[GGA-PBEsol] Nb3VS6 in P6_322, No. 182, chromium dopant on a vanadium site (Cr(V)), site fraction 1/4: lattice constant a = 5.716 Å, lattice constant c = 11.98 Å, mean distance from the doped site to its 6 nearest neighbours = 2.365 Å, change in volume per atom = -0.347 %
[r²SCAN] Ti6Rh7Al16 in Fm-3m, Cu substituting for Rh (site 1 of 2), 1 in 7: lattice constant a = 12.03 Å, mean distance from the doped site to its 8 nearest neighbours = 2.501 Å, change in volume per atom = -0.295 %
[r²SCAN] Y5Ir4Ni in P4/mmm: lattice constant a = 3.359 Å, lattice constant c = 17.54 Å, density = 10.67 g/cm³, mean distance to the nearest neighbour = 2.945 Å, shortest distance between two atoms = 2.932 Å
[GGA-PBEsol] Fe4PtNi3 in R3m, No. 160: lattice constant a = 2.561 Å, lattice constant c = 49.38 Å, density = 10.56 g/cm³, mean distance to the nearest neighbour = 2.497 Å, shortest distance between two atoms = 2.459 Å
[GGA-PBEsol] Al3PAsSb in P3m1, No. 156, silicon dopant on an antimony site (Si(Sb)), at a (0001) biaxial strain of +2.4% (ordered structure's axes), site fraction 1/4: lattice constant a = 4.175 Å, lattice constant c = 9.852 Å, mean distance from the doped site to its 4 nearest neighbours = 2.454 Å, change in volume per atom = -0.462 %
[r²SCAN] HfTi2VSe8, two-dimensional crystal: lattice constant a = 6.197 Å, lattice constant b = 7.163 Å, height between the outermost atoms = 3.101 Å
[r²SCAN] ScHfSb in P4/nmm, No. 129, tin dopant on an antimony site (Sn(Sb)), site fraction 1/8: lattice constant a = 4.213 Å, lattice constant c = 7.748 Å, mean distance from the doped site to its 9 nearest neighbours = 3.008 Å, change in volume per atom = 0.371 %
[r²SCAN] Heusler MnCo2Si, zinc dopant on a cobalt site (Zn(Co)), site fraction 1/16: lattice constant a = 5.611 Å, mean distance from the doped site to its 8 nearest neighbours = 2.479 Å, change in volume per atom = 1.394 %
[r²SCAN] NiAs-type SnCu, platinum dopant on a copper site (Pt(Cu)), site fraction 1/16: lattice constant a = 4.136 Å, lattice constant c = 5.050 Å, mean distance from the doped site to its 8 nearest neighbours = 2.692 Å, change in volume per atom = 0.573 %
[r²SCAN] Ag5In2Sn in Pmmm, No. 47: lattice constant a = 4.220 Å, lattice constant b = 4.294 Å, lattice constant c = 8.682 Å
[r²SCAN] HfWSi in Pnma, No. 62, ruthenium dopant on a hafnium site (Ru(Hf)), site fraction 1/8: lattice constant a = 6.900 Å, lattice constant b = 3.459 Å, lattice constant c = 8.142 Å, mean distance from the doped site to its 9 nearest neighbours = 2.852 Å, change in volume per atom = -1.503 %
[r²SCAN] Ca2RuNiGe2 in P-4m2, No. 115, iron dopant on a ruthenium site (Fe(Ru)), site fraction 1/4: lattice constant a = 4.141 Å, lattice constant c = 6.850 Å, mean distance from the doped site to its 4 nearest neighbours = 2.435 Å, change in volume per atom = 0.074 %